Ti6CSb2 (space group Fm-3m, no. 225), (101) face, 4.8 Å slab / DFT-r2SCAN / density of states within about 0.2 eV of the Fermi level 1.132 states/eV per atom
CuRh5 (space group C2/m, no. 12), (010) face, 3.8 Å slab / BEEF-vdW / density of states within about 0.2 eV of the Fermi level 2.075 states/eV per atom
Al2ZnCu2 (space group Pmmn, no. 59), (100) face, 6.1 Å slab / DFT-HSE06 / density of states within about 0.2 eV of the Fermi level 0.290 states/eV per atom
Zn3Ca2 (space group P4/mbm, no. 127), (100) face, 10.6 Å slab / DFT-PBEsol (remark: doubtful) / density of states within about 0.2 eV of the Fermi level 0.677 states/eV per atom